DFT results

Calculations on Zn diffusion along the coincidence interface of Cu(111) with O-terminated α-quartz SiO2(0001) (matched at 4:1 surface cells, rotated by 0°, SiO2 strained by 2.8% and 2.8%) with RPBE (remark: the same calculation in r2SCAN missed its lab check; an idealized interface; may depend on the cell's width) yield a migration energy of the Zn interstitial or interstitialcy along [$\bar{1}$01] of 0.60 eV and a migration energy of the Zn interstitial or interstitialcy along [1$\bar{2}$1] of 0.60 eV. With ωB97X-D3(BJ), we obtain for gaseous Sn(OH)2 a μ$_{tot}$ of 2.57 D. Calculations on the (C$_{\mathrm{O}}$–Sr$_{\mathrm{Hf}}$) defect complex in monoclinic hafnium(IV) oxide (space group P2$_1$/c) (q = +2, 3-fold coordinated O site, host O–Hf bond lengths 2.04–2.14 Å) with r²SCAN (remark: such values missed their lab check) yield an O 1s initial-state CLS (binding-energy scale, perfect-crystal reference) of one atom at a distance of 1.6 Å from the defect centre of 2.77 eV, an O 1s initial-state CLS (binding-energy scale, perfect-crystal reference) of one atom at a distance of 1.9 Å from the defect centre of -0.05 eV, an O 1s initial-state CLS (binding-energy scale, perfect-crystal reference) of one atom at a distance of 2.8 Å from the defect centre of -0.30 eV, an O 1s initial-state CLS (binding-energy scale, perfect-crystal reference) of one atom at a distance of 2.9 Å from the defect centre of 0.00 eV, an O 1s initial-state CLS (binding-energy scale, perfect-crystal reference) of one atom at a distance of 3.2 Å from the defect centre of -0.11 eV and an oxygen 1s initial-state core-level shift (CLS) in binding energy with respect to the pristine crystal, for the one atom with the lower value among 2 inequivalent types 3.3 Å from the center of the defect of -0.11 eV. Calculations on F-for-S substitution in suspended single-layer penta-PdS$_2$ with r2SCAN+rVV10+SOC (remark: such values missed their lab check) yield an E(0/+) - E$_{VBM}$ of -1.35 eV, an E$_{CBM}$ - E(0/+) of 2.76 eV, a vacuum-referenced (+1/0) charge transition level of -7.09 eV, an E(−/0) - E$_{VBM}$ of 1.28 eV, an E$_{CBM}$ - E(−/0) of 0.13 eV and a vacuum-referenced (0/-1) charge transition level of -4.46 eV. Calculations on an In atom (with a share of the trapped electrons; neighbours O at 2.07, 2.12 and 2.13 Å; nearest metal In at 2.86 Å; 1.89 Å from the defect) at an O vacancy (charge 0; the missing O was bonded to 2 In and 2 Zn; nearest metals In at 1.9 Å, In at 1.9 Å, Zn at 2.2 Å, Zn at 2.3 Å and Ga at 3.4 Å) in a-InGaZnO$_4$ (cooling rate 3 K/ps) with LAK on r2SCAN geometries (remark: such values missed their lab check, which had only other elements; a learned potential made the glass) yield a C_Q(¹¹⁵In) of 236 MHz and a quadrupole asymmetry parameter η of 0.85. With GGA-PBEsol, we obtain for the band of the Si-O stretch of OH bonded to Si (mixed with the Si-O stretch of O bonded to Hf and Si; one mode per cell) at the reacting site before the step O-H* + (O)2HfCl2* → (O)3HfCl* + HCl (earlier: HfCl4 binds at O-H and loses Cl as HCl, then the grafted group loses Cl as HCl to another O-H) on amorphous SiO2 with 4.1 OH per nm² (1.5 nm² cell) (remark: one small patch, and a learned potential made the glass) a mean bond length ⟨r⟩ of the stretching bonds of 1.609 Å. Calculations on atomic N adsorbed on bare Ru(10-10) (coverage 1.09 per nm²) with RPBE (remark: the same calculation in r2SCAN+rVV10 missed its lab check) yield an electronic adsorption energy ΔE$_{ads}$, exothermic negative of -5.47 eV and an E$_{ads}$ (vs. ½ N$_2$) of -0.41 eV. With RPBE//r2SCAN+rVV10, we obtain for the reaction Al* + 3 F* + TMEDA(g) → Al vacancy + AlF3(TMEDA)(g) (TMEDA = tetramethylethylenediamine) at a top Al atom (originally bonded to 5 F) on (11$\bar{2}$0) facet of α-AlF$_3$ (1.39 nm² supercell) (remark: not checked against measurements) a ΔE$_{rxn}$ per atom removed (overall reaction) of 0.91 eV. Calculations on the Nb$_{\mathrm{Si}}$ defect in 4H-carborundum (space group P6$_3$mc) (4H polytype, charge -1, spin 1, on the quasi-cubic site of Si, about C3v symmetry, nucleus: Nb with 5 C at 2.08 to 2.78 Å, part of the defect and with the most spin) with HSE (remark: transition-metal guests' couplings missed their lab check; much of the isotropic part may be the PAW potential's error; the PAW potential put a test molecule's isotropic part far off; the orbital term is left out, and may be large) yield a ⁹³Nb HFC principal value (smallest in magnitude) of -90.9 MHz, a principal component of A(⁹³Nb) with the second-largest absolute value of -158 MHz, a ⁹³Nb HFC principal value (largest in magnitude) of -158 MHz and a core spin-polarization correction to the Fermi-contact hyperfine parameter a$_{iso}$ of ⁹³Nb of -31.2 MHz. With HSE06 on r2SCAN geometries, we obtain for an O atom (bonded to 1 Ga and 2 Zn; 2.92 Å from the defect) at an O vacancy holding one H (charge +1; as H on metal; the missing O was bonded to 2 Ga and 1 Zn; nearest metals Zn at 1.9 Å, Ga at 2.0 Å, Ga at 3.1 Å, Zn at 3.3 Å and Zn at 3.5 Å) in amorphous Ga-Zn mixed oxide with a molar Ga-to-Zn ratio of 1:1 (remark: such values missed their lab check; a learned potential made the glass) a ¹⁷O quadrupolar coupling constant C_Q of 4.23 MHz. With DD-r2SCAN, we obtain for the (Si$_{\mathrm{Al}}$–V$_{\mathrm{N}}$) defect complex in aluminium nitride (M$_{tot}$ = 1 μ_B at q = -1, M$_{tot}$ = 0 μ_B at q = -2, metastable state at q = -1) (remark: one charge is never the lowest (negative U); such barriers missed their lab check, and real ones can be far lower) an electron capture barrier E$_b$ (classical, CCD, initial charge state q = -1) of 0.12 eV and a Marcus activation energy for electron capture by the defect in charge state -1 of 0.04 eV. Calculations on the Cu$_{\mathrm{Al}}$ defect in rhombohedral perovskite lanthanum aluminium oxide (μ$_{tot}$(q = +1) = 1 μB, μ$_{tot}$(q = 0) = 2 μB) with DD-r2SCAN yield an E(0/+) - E$_{VBM}$ of 0.36 eV and an E$_{CBM}$ - E(0/+) of 5.88 eV.